Calculated properties

Formula  Space group  Case  Theory  Work function [eV]
hexagonal CrTiAs  No. 189  (10-11)-oriented surface  DFT (r2SCAN)  3.56
orthorhombic CoCrErSi2  No. 67  (100)-oriented surface  DFT (r2SCAN)  2.96
Co6AlSi  P4/mmm  (112) surface  DFT (r2SCAN)  4.93
tetragonal ordered MnRh2Sn0.5Ge0.5  No. 123  (112)-oriented surface  DFT (r2SCAN)  4.66
Heusler GaFeNi2  -  (111)-oriented surface  DFT (r2SCAN)  4.78
monoclinic V6SiC3  No. 11  (10-3)-oriented surface  DFT (r2SCAN)  3.87
orthorhombic TaPtNiTe2  No. 62  (001)-oriented surface, spin-restricted  r2SCAN+rVV10  4.40
Ti4O4N  I4/m  (130) surface  DFT (r2SCAN)  2.44
monoclinic WIr2O6  No. 13  (10-2)-oriented surface  DFT (r2SCAN)  5.82
Ni3Pd4  I4/mmm  (103) surface  DFT (r2SCAN)  4.56
TaSbAs  C2/m  (20-3) surface  DFT (r2SCAN)  4.79
NaY3Fe4Sn12  Pm-3n  (110) surface  DFT (r2SCAN)  3.51